Task: estimate the MACE-MPA-0+D3(BJ) (machine-learned potential) result for Se_{O} (site 3 of 4) in SnGe3O8 [No. 10] (1 in every 32 substituted).
Answer: energy of substitution 5.47 eV

Task: estimate the DFT-r2SCAN result for the (110) surface of VNi2Ga [P4/mmm] (3.7 Å film).
Answer: work function 4.46 eV

Q: What does PET-OMat-S (machine-learned potential) give for GaTi2N [No. 160]?
A: The VRH shear modulus G is 95.91 GPa, the E_Hill is 236.8 GPa, the C11 is 274.9 GPa, the C12 is 69.20 GPa, the C13 is 97.93 GPa and the C33 is 257.6 GPa.

Q: What does DFT-HSE06 give for the Co2La(11-20) surface [No. 191] (9.7-Å-thick slab) (remark: doubtful: it includes the strain energy of another functional's geometry)?
A: The surface formation energy is 0.96 J/m^2.

Q: What does MVS give for GaInMgTe4 [No. 82]?
A: The calculated max. energy gap near EF is 2.374 eV and the calculated gap between the highest occupied and lowest unoccupied levels is 2.374 eV.

Q: What does DFT-r2SCAN give for Tl2ScYTe4 [No. 10]?
A: The unit cell dimension a is 7.555 Å, the cell length b is 4.361 Å and the c-axis length is 8.508 Å.

Task: estimate the rVV10 result for a sheet of PbAt2 [P63mc] (1 layer).
Answer: CBM depth below vacuum 4.05 eV

Task: estimate the DFT-PBEsol result for InPt2Np2 [No. 127] (remark: not the ground state).
Answer: average volume per atom 21.3 Å3/atom

Task: estimate the DFT-HSE06 result for TaLaSrBaO6 [No. 8].
Answer: average volume per atom 15.6 Å3/atom

Q: What does rev-vdW-DF2 give for S [C2221]?
A: The unit cell dimension a is 5.156 Å, the cell length b is 8.182 Å, the c-axis length is 4.574 Å, the calculated density is 2.207 g/cm3, the average nearest-neighbor distance ⟨dNN⟩ is 1.970 Å and the avg. distance from S to its 2 NNs is 2.110 Å.
Experimentally, S (octahedral (orthorhombic), Fddd) has a density of 2.07 g/cm³ (273 K).

Task: estimate the DFT-r2SCAN result for the VTiO3(010) surface [No. 11] (10.1-Å-thick slab) (remark: doubtful: the cells may be in different spin or electronic states, so their differences needn't come from the stated change).
Answer: surface formation energy 1.18 J/m^2

Q: What does DFT-PBEsol give for the Al2Ni(100) surface [No. 12] (19.3-Å-thick slab) (remark: doubtful)?
A: The average DOS within approximately ±0.2 eV of the Fermi level is 0.488 states/eV per atom.

Q: What does optPBE-vdW give for Co_{Fe} in FeTa3S6 [No. 182] (1 in every 4 substituted) (remark: doubtful: it includes the strain energy of another functional's geometry)?
A: The energy of substitution is 0.13 eV.

Task: estimate the DFT-HSE06 result for the (11-20) surface of InAl2NAs2 [P3m1] (5.8 Å film).
Answer: CBM depth below vacuum 4.16 eV

Task: estimate the DFT-HSE06 result for Mo_{Sc} in NiAs-type scandium monotelluride (1 in every 24 substituted).
Answer: average DOS within approximately ±0.4 eV of the Fermi level 0.520 states/eV per atom

Q: What does DFT-r2SCAN give for the (11-20) surface of PdNi3GeSi [P3m1] (4.0 Å film)?
A: The average DOS within approximately ±0.2 eV of the Fermi level is 0.950 states/eV per atom.

Task: estimate the r²SCAN+D3(BJ) result for the Cd2BeSeTe2(100) surface [No. 119] (10.6-Å-thick slab) (remark: doubtful: it includes the strain energy of another functional's geometry).
Answer: surface formation energy 0.44 J/m^2

Q: What does DFT-HSE06 give for B_{i}⁰ in Pd4Y3Mg [No. 123] (32-atom simulation cell, with respect to the elemental phases) (remark: doubtful: it includes the strain energy of another functional's geometry)?
A: The formation energy is 1.32 eV.

Q: What does DFT-PBEsol give for Mg substituting for Nb in rhombohedral KNbO3 [R3m] (25% Mg)?
A: The net μ_spin per cell is 3 Bohr magnetons and the maximum site-projected spin moment is 0.521 Bohr magnetons.

Task: estimate the DFT-HSE06 result for a thin (101)-oriented layer of Sr2Sb2Te (thickness t ≈ 12 Å (ordered-cell indices), Nb substitution at the outermost Sb sites).
Answer: average DOS within approximately ±0.2 eV of the Fermi level 0.481 states/eV per atom

Task: estimate the DFT-HSE06 result for Zn2PdZr2 [No. 127] (remark: doubtful: it includes the strain energy of another functional's geometry).
Answer: ΔEf -0.42 eV atom⁻¹

Task: estimate the DFT-HSE06 result for the Ni2MoSi3(11-20) surface [No. 160] (5.6-Å-thick slab).
Answer: calculated E_gap 0.00 eV

Task: estimate the DFT-PBEsol result for Pb2SrTeSe2 [No. 44].
Answer: bulk modulus 47 GPa

Task: estimate the DFT-r2SCAN result for the Zn5NiSc6(010) surface [No. 65] (20.8-Å-thick slab).
Answer: surface formation energy 1.45 J/m^2